Q: What does r²SCAN give for Au2Sr [Fd-3m] (fixed SrPd2 cell)?
A: The mean NN distance is 2.938 Å and the mean distance d_avg of the 6 nearest atoms from the Au site is 2.778 Å.

Task: estimate the r²SCAN result for MoPd3 [R-3m] (+2.25% shear strain between [1-100] and [11-20]).
Answer: mean NN distance 2.728 Å, smallest first-neighbour distance of palladium 2.725 Å and longest Pd bond length in the first coordination shell 2.827 Å

Q: What does r²SCAN give for TaIr5 [Cmmm] (+1.5% biaxial strain in the (001) plane, other dimensions held)?
A: The mean NN distance is 2.735 Å, the smallest first-neighbour distance of tantalum is 2.743 Å and the longest Ta bond length in the first coordination shell is 2.788 Å.

Task: estimate the r²SCAN result for AuCs3Br2 [I4/mmm] (fixed Cs3AuI2 cell).
Answer: mean NN distance 3.803 Å and mean distance d_avg of the 6 nearest atoms from the Br site 3.821 Å

Task: estimate the r²SCAN result for LuO2 [P-1] (on the lattice of YO2).
Answer: mean NN distance 2.026 Å and average distance from the Lu site to its first coordination shell 2.320 Å

Q: What does r2SCAN+D3(BJ) give for TaSe2 [R-3m] (applied [1-100]–[11-20] shear of +2.25%)?
A: The mean NN distance is 2.584 Å, the smallest first-neighbour distance of tantalum is 2.584 Å and the longest Ta bond length in the first coordination shell is 2.595 Å.

Task: estimate the HSE result for 2H-ZnS (applied [1-100]–[0001] shear of +4.5%).
Answer: mean NN distance 2.343 Å, smallest first-neighbour distance of sulfur 2.342 Å and longest S bond length in the first coordination shell 2.359 Å

Task: estimate the HSE result for MgHgO2 [R-3m] (+2% uniaxial strain along [1-100], other dimensions held).
Answer: mean NN distance 2.021 Å, smallest first-neighbour distance of magnesium 2.130 Å and longest Mg bond length in the first coordination shell 2.156 Å

Task: estimate the r²SCAN result for AlZnIrTi [F-43m] (under uniaxial strain of -3% in the [111] direction, other dimensions fixed).
Answer: mean NN distance 2.560 Å, smallest first-neighbour distance of aluminum 2.554 Å and longest Al bond length in the first coordination shell 2.647 Å

Q: What does r²SCAN give for CuAuBa2 [Amm2] (fixed Ca2AuCu cell)?
A: The mean NN distance is 2.830 Å and the mean distance d_avg of the 7 nearest atoms from the Ba site is 3.134 Å.

Q: What does r²SCAN give for W5AlTa4 [P4/mmm] (biaxially strained by +1% in the (001) plane, cell otherwise fixed)?
A: The mean NN distance is 2.788 Å, the smallest first-neighbour distance of tungsten is 2.706 Å and the longest W bond length in the first coordination shell is 3.310 Å.

Q: What does r²SCAN give for NiAs-type AlAs (biaxially strained by +2.4% in the (0001) plane, cell otherwise fixed)?
A: The mean NN distance is 2.668 Å, the smallest first-neighbour distance of aluminum is 2.668 Å and the longest Al bond length in the first coordination shell is 2.668 Å.

Q: What does r²SCAN give for Pd2HfSi [P63/mmc] (fixed HfPd2Al cell)?
A: The mean NN distance is 2.635 Å and the mean distance d_avg of the 6 nearest atoms from the Si site is 2.567 Å.

Task: estimate the HSE result for Si3GeO8 [P1] (remark: doubtful: two programs disagree under PBEsol).
Answer: mean NN distance 1.621 Å and average distance between Ge and its 4 nearest neighbours 1.729 Å

Task: estimate the r²SCAN result for CdZnS2 [Pmn21] (on the lattice of CdZnSe2).
Answer: mean NN distance 2.491 Å and mean distance d_avg of the 4 nearest atoms from the S site 2.557 Å

Task: estimate the r²SCAN result for GaMn2Ti [Fm-3m] (biaxially strained by +2.4% in the (001) plane, cell otherwise fixed) (remark: doubtful).
Answer: mean NN distance 2.687 Å, smallest first-neighbour distance of gallium 2.687 Å and longest Ga bond length in the first coordination shell 2.687 Å